Simulation summary

formula; symmetry; case; method; result
Li8S3O; Pm-3m; -; r2SCAN; conduction-band effective mass 0.46 m_0
Mg6SiSnGe; Imm2; +0.8% biaxial strain in the (010) plane; PBE; "distance from germanium to the furthest atom in its first coordination sphere 2.826 Å; perpendicular strain ε⊥ along the (010) normal -0.390 %"
In4GeO8; C2/m; -; r2SCAN; volume 13.3 Å^3/atom
HfTi2SiO8; P2/m; -; PBEsol; volume 10.2 Å^3/atom